transition-state theory on r²SCAN+rVV10 run on clean TiN(100) surface, MoCl5 adsorbed on a full inhibitor layer of benzoic acid (bound by PhCOOH → C7H5O2* + ½ H2; 5.6 per nm²), 1.78 nm² supercell (remark: not checked against measurements; each molecule is taken to wait as the bound ion; the adsorbed precursor is ionized, so this holds only at about one per cell; with estimated vibrations) finished: Arrhenius E_des for intact molecular desorption at 400 °C = 1.98 eV, log10 A (s⁻¹), molecular desorption, 400 °C = 16.8, log10(k_des/s⁻¹) for molecular desorption at 250 °C = -2.3, log10(k_des/s⁻¹) for molecular desorption at 400 °C = 2.0, log10(k_des/s⁻¹) for molecular desorption at 550 °C = 4.7